{"formula": "Y8CP3S4", "sg": "R-3m", "case": "B atom occupying a S lattice site (site 1 of 2), 1-in-8 replacement", "xc": "PBEsol", "average DOS within approximately ±0.4 eV of the Fermi level [states/eV per atom]": 0.248}
{"formula": "cobalt monotelluride (CoTe)", "sg": "P4/nmm", "case": "Fe atom occupying a Co lattice site, 1-in-16 replacement", "xc": "rVV10", "average DOS within approximately ±0.4 eV of the Fermi level [states/eV per atom]": 1.015, "electron spin polarization in an energy window around EF [%]": 1.08, "total spin magnetic moment of the cell [Bohr magnetons]": 1.591, "largest on-site spin moment [Bohr magnetons]": 2.028}
{"formula": "Ti4Fe4CoIr3In4", "sg": "P-43m", "xc": "r²SCAN", "remark": "doubtful", "average DOS within approximately ±0.4 eV of the Fermi level [states/eV per atom]": 0.825, "electron spin polarization in an energy window around EF [%]": -36.19, "largest on-site spin moment [Bohr magnetons]": 2.491}
{"formula": "Pd2Al", "sg": "Pnma", "case": "Sb atom occupying a Pd lattice site (site 2 of 2), 1-in-16 replacement", "xc": "HSE06", "average DOS within approximately ±0.4 eV of the Fermi level [states/eV per atom]": 0.193}
{"formula": "NbW3Se6Te2", "sg": "Pm", "xc": "rMS-RPBEl", "average DOS within approximately ±0.4 eV of the Fermi level [states/eV per atom]": 0.311}
{"formula": "TaMo2CrN2", "sg": "P4mm", "case": "neutral Ta on the Cr site, supercell of 24 atoms", "xc": "r²SCAN+rVV10", "average DOS within approximately ±0.4 eV of the Fermi level [states/eV per atom]": 0.336, "electron spin polarization in an energy window around EF [%]": 16.39, "total spin magnetic moment of the cell [Bohr magnetons]": 6.311, "largest on-site spin moment [Bohr magnetons]": 2.528}
{"formula": "Hf2CoNiSi2", "sg": "R3m", "case": "neutral Ni on the Si site (next to 3 Co and 1 Ni), supercell of 24 atoms", "xc": "r²SCAN", "average DOS within approximately ±0.4 eV of the Fermi level [states/eV per atom]": 0.568, "electron spin polarization in an energy window around EF [%]": -13.74, "total spin magnetic moment of the cell [Bohr magnetons]": 2.545, "largest on-site spin moment [Bohr magnetons]": 0.875}
{"formula": "Sn5Te6", "sg": "C2/m", "case": "In substituting for Sn (site 1 of 3), 1 in 15", "xc": "optB88-vdW", "average DOS within approximately ±0.4 eV of the Fermi level [states/eV per atom]": 0.500}
{"formula": "RuPdP", "sg": "F-43m", "xc": "WC", "average DOS within approximately ±0.4 eV of the Fermi level [states/eV per atom]": 0.456}
{"formula": "V4FeCo3Pt2Ni6", "sg": "C2", "xc": "PBEsol", "average DOS within approximately ±0.4 eV of the Fermi level [states/eV per atom]": 1.106, "electron spin polarization in an energy window around EF [%]": -28.93, "largest on-site spin moment [Bohr magnetons]": 2.764, "formation energy referenced to the I4mm phases of V2Fe2PtNi3 and V2Co2PtNi3 [meV per atom]": -6.387}
{"formula": "ordered AuIn0.5Al1.5", "sg": "P-4m2", "case": "neutral native Au interstitial, supercell of 24 atoms", "xc": "rev-vdW-DF2", "average DOS within approximately ±0.4 eV of the Fermi level [states/eV per atom]": 0.262}
{"formula": "Nb6Cu7", "sg": "R-3m", "xc": "PBEsol", "average DOS within approximately ±0.4 eV of the Fermi level [states/eV per atom]": 0.986, "Hill shear modulus [GPa]": 76.83, "Young's modulus E in the Hill approximation [GPa]": 202.7, "C11 [GPa]": 286.1, "C12 [GPa]": 145.6, "C13 [GPa]": 124.5}